compound, symmetry, system, method, remark, result
As3 P1 Sn2, #55, -, "strained cells' levels (r2SCAN, without spin-orbit coupling)", -, hole deformation potential 1.9 eV
Cs2 Pb1 Si1, #112, -, DFT-HSE06, -, ΔH_f -0.17 eV/atom
Cd1 Li2 Mg1 P2, #115, -, "at 0 K, r2SCAN", -, max. clamped EO coefficient r_ij 4.35 pm/V; maximum clamped electro-optic figure of merit n³r 88.3 pm/V; highest ratio of constant-strain n³r to relative permittivity along the field 6.73 pm/V
Ce1 Li2 P2, #164, -, DFT-HSE06, -, calculated minimum direct band gap 1.81 eV; calculated E_g (with SOC) 1.36 eV
Co3 Ge3 Mn2 V1, #62, (010) surface, DFT-r2SCAN, -, specific surface energy 1.76 J m⁻²
BaSF, P4/nmm, (210) surface, DFT-r2SCAN, perhaps lowered by a distortion, specific surface energy 0.01 J m⁻²
Ag2 Mg5 Sb4, #82, -, "Meep, on r2SCAN with the gap of HSE06", -, extinction ratio of the wire-grid polariser at a wavelength of 365 nm 55.0 dB; transmittance of the wire-grid polariser at a wavelength of 365 nm 56 %
I2 Pt1, #58, "temperature: 900, bands: hse06, carriers: electrons, doping: 19", perturbation theory (r2SCAN), -, electronic dielectric constant supplied to AMSET 5.8